Simulation summary

| Compound | System | Theory | Remark | C_Q(¹⁷O) [MHz] | EFG asymmetry parameter η |
|---|---|---|---|---|---|
| amorphous InGaZnO4 of low density (5.53 g/cm³) | O atom (of a hydroxyl; neighbours In at 2.08 Å (which has 4 O), In at 2.15 Å (5 O); H at 0.981 Å; 0.98 Å from the defect) at an O vacancy holding two H (charge +2; as one H on metal and a hydroxyl; the missing O was bonded to 4 In; nearest metals In at 2.3 Å, In at 2.3 Å, In at 2.3 Å, In at 2.6 Å and Ga at 3.6 Å) | HSE06 on r2SCAN geometries | such values missed their lab check; a learned potential made the glass; the sign means little, as η is near 1 | 6.55 | 0.79 |